{"compound": "AlCu", "space_group": "R-3m, rhombohedral", "system": "lattice parameters set to PtCu values", "method": "LDA", "density of states within about 0.2 eV of the Fermi level [states/eV per atom]": 0.342}
{"compound": "GeScSbSe2Te2", "space_group": "I-4m2, tetragonal", "system": "-1.2% axial strain in the [001] direction", "method": "PBE", "remark": "doubtful", "density of states within about 0.2 eV of the Fermi level [states/eV per atom]": 0.147}
{"compound": "CsCl-type ZrRu", "system": "pressure: 12 GPa", "method": "PBE", "density of states within about 0.2 eV of the Fermi level [states/eV per atom]": 0.301, "mean Fermi velocity [10⁵ m/s]": 6.564, "Drude plasma energy (mean over directions) [eV]": 5.167, "resistivity times mean free path, ρλ (mean over directions) [10⁻¹⁶ Ω m²]": 14.76}
{"compound": "FeZnTe2", "space_group": "R3m, rhombohedral", "method": "r²SCAN+rVV10", "remark": "not the ground state", "density of states within about 0.2 eV of the Fermi level [states/eV per atom]": 0.441, "mean Fermi velocity [10⁵ m/s]": 3.258, "spin polarisation near the Fermi level [%]": -63.80, "largest spin moment on one atom [μB]": 3.346}
{"compound": "TaSi2", "space_group": "Fm-3m, cubic", "method": "PBE", "remark": "doubtful", "density of states within about 0.2 eV of the Fermi level [states/eV per atom]": 0.792, "mean Fermi velocity [10⁵ m/s]": 5.411}
{"compound": "B4N3As", "space_group": "Imm2, orthorhombic", "system": "lattice parameters set to B4N3P values", "method": "PBE+D3(BJ)", "density of states within about 0.2 eV of the Fermi level [states/eV per atom]": 0.057}
{"compound": "PdTaNbSe6", "system": "sheet, on the lattice of PdTaNbS6", "method": "rVV10", "remark": "doubtful", "density of states within about 0.2 eV of the Fermi level [states/eV per atom]": 0.186}
{"compound": "NbMo2CN2", "space_group": "P-6m2, hexagonal", "method": "r2SCAN", "density of states within about 0.2 eV of the Fermi level [states/eV per atom]": 0.276}
{"compound": "ScVMo2", "space_group": "P2/m", "system": "+3% biaxial strain in the (010) plane, other dimensions held", "method": "LDA", "density of states within about 0.2 eV of the Fermi level [states/eV per atom]": 1.066, "mean Fermi velocity [10⁵ m/s]": 3.509}
{"compound": "InAlB2Sb4", "space_group": "Cm, monoclinic", "system": "(001) in-plane biaxial strain of -2%", "method": "TPSS", "density of states within about 0.2 eV of the Fermi level [states/eV per atom]": 0.132}
{"compound": "Ni3AgCu2Sn2", "space_group": "Pmm2", "method": "PBE", "density of states within about 0.2 eV of the Fermi level [states/eV per atom]": 0.581}
{"compound": "TiWRuCu", "space_group": "P4mm, tetragonal", "method": "RPBE", "density of states within about 0.2 eV of the Fermi level [states/eV per atom]": 0.732, "mean Fermi velocity [10⁵ m/s]": 3.136}
{"compound": "FeCrB7C", "space_group": "Pm, monoclinic", "method": "PBEsol", "density of states within about 0.2 eV of the Fermi level [states/eV per atom]": 0.368}
{"compound": "NiP2S4", "space_group": "C2/m, monoclinic", "system": "lattice parameters set to NiV2S4 values", "method": "revPBE", "density of states within about 0.2 eV of the Fermi level [states/eV per atom]": 0.412}
{"compound": "TaHfSe4", "space_group": "P-6m2, hexagonal", "method": "r²SCAN+D3(BJ)", "density of states within about 0.2 eV of the Fermi level [states/eV per atom]": 0.431}
{"compound": "Fe2CoPd2Ni3", "space_group": "Pmm2, orthorhombic", "method": "r2SCAN", "density of states within about 0.2 eV of the Fermi level [states/eV per atom]": 0.481, "spin polarisation near the Fermi level [%]": -35.91, "largest spin moment on one atom [μB]": 3.317}
{"compound": "Co3NiCu3Zn", "space_group": "P-6m2, hexagonal", "method": "r2SCAN", "density of states within about 0.2 eV of the Fermi level [states/eV per atom]": 0.673, "spin polarisation near the Fermi level [%]": -51.05, "largest spin moment on one atom [μB]": 1.810}
{"compound": "TiMoS4", "space_group": "P-6m2, hexagonal", "method": "optB88-vdW", "remark": "doubtful", "density of states within about 0.2 eV of the Fermi level [states/eV per atom]": 0.180}
{"compound": "NiPt3Si4", "space_group": "Pm, monoclinic", "system": "+2.4% biaxial strain in (001), no Poisson relaxation", "method": "PBE", "density of states within about 0.2 eV of the Fermi level [states/eV per atom]": 0.287, "energy relative to the unstrained cell [meV/atom]": 18.59, "mean in-plane stress, positive in tension [GPa]": 8.033}
{"compound": "ordered TiGe0.5Si1.5", "space_group": "C2, monoclinic", "method": "r2SCAN", "density of states within about 0.2 eV of the Fermi level [states/eV per atom]": 0.346}
{"compound": "TiNi2In", "space_group": "Fm-3m, cubic", "method": "PBEsol", "density of states within about 0.2 eV of the Fermi level [states/eV per atom]": 0.860, "mean Fermi velocity [10⁵ m/s]": 2.881}
{"compound": "NbTi3C2Si2", "space_group": "Pmm2, orthorhombic", "system": "+1% biaxial strain in (010), no Poisson relaxation", "method": "optB88-vdW", "density of states within about 0.2 eV of the Fermi level [states/eV per atom]": 0.722, "energy relative to the unstrained cell [meV/atom]": 3.095, "mean in-plane stress, positive in tension [GPa]": 3.184}
{"compound": "Ba6AgIn", "space_group": "P-6m2, hexagonal", "system": "pressure: 1 GPa", "method": "r²SCAN+SOC", "density of states within about 0.2 eV of the Fermi level [states/eV per atom]": 1.265}
{"compound": "hcp Li", "space_group": "P63/mmc", "system": "+1% uniaxial strain along [11-20]", "method": "PBE", "density of states within about 0.2 eV of the Fermi level [states/eV per atom]": 0.493, "mean Fermi velocity [10⁵ m/s]": 7.627, "energy relative to the unstrained cell [meV/atom]": 0.100, "uniaxial stress, positive in tension [GPa]": 0.031}
{"compound": "TiWN", "space_group": "Cm, monoclinic", "system": "-2.25% biaxial strain in (001), no Poisson relaxation", "method": "AM05", "density of states within about 0.2 eV of the Fermi level [states/eV per atom]": 0.344, "energy relative to the unstrained cell [meV/atom]": 26.62, "mean in-plane stress, positive in tension [GPa]": -16.89}
{"compound": "BaGe", "space_group": "Cmcm", "method": "revPBE", "density of states within about 0.2 eV of the Fermi level [states/eV per atom]": 0.301, "mean Fermi velocity [10⁵ m/s]": 4.337}
{"compound": "Mn", "space_group": "Fm-3m, cubic", "system": "pressure: 6 GPa", "method": "LDA", "remark": "doubtful", "density of states within about 0.2 eV of the Fermi level [states/eV per atom]": 1.487, "mean Fermi velocity [10⁵ m/s]": 4.044}
{"compound": "NbN", "space_group": "Fm-3m", "method": "SCAN", "remark": "doubtful", "density of states within about 0.2 eV of the Fermi level [states/eV per atom]": 0.422}
{"compound": "TiWS2Te2", "space_group": "P3m1", "method": "PBEsol", "density of states within about 0.2 eV of the Fermi level [states/eV per atom]": 0.430}
{"compound": "CSi3", "space_group": "P3m1, trigonal", "system": "+2.4% axial strain along [0001] at fixed cross-section", "method": "PBE", "density of states within about 0.2 eV of the Fermi level [states/eV per atom]": 0.221, "mean Fermi velocity [10⁵ m/s]": 5.250, "uniaxial stress, positive in tension [GPa]": 6.790}
{"compound": "HfW", "space_group": "Pm-3m, cubic", "system": "(110) in-plane biaxial strain of +1.6%", "method": "PBEsol", "density of states within about 0.2 eV of the Fermi level [states/eV per atom]": 1.563, "mean Fermi velocity [10⁵ m/s]": 5.001, "energy relative to the unstrained cell [meV/atom]": 7.743, "mean in-plane stress, positive in tension [GPa]": 3.915}
{"compound": "HfTe2", "space_group": "P-3m1", "method": "vdW-DF-cx", "density of states within about 0.2 eV of the Fermi level [states/eV per atom]": 0.263, "mean Fermi velocity [10⁵ m/s]": 4.516, "shear modulus (Hill average) [GPa]": 25.09, "Young's modulus (Hill average) [GPa]": 61.24, "elastic constant C11 [GPa]": 89.41, "elastic constant C12 [GPa]": 21.27}